monoclinic C3 Mo2 Ta2 (C2/m) by GGA-PBEsol => calculated band gap 0.00 eV